First-principles data

With ωB97X-D3(BJ), we obtain for gaseous YCl2(NiPr2)⁻ (doublet, rearranged, anion of: dichloro(diisopropylamido)yttrium) a shortest Y–Cl distance of 2.534 Å and an Y-N internuclear distance of 2.140 Å.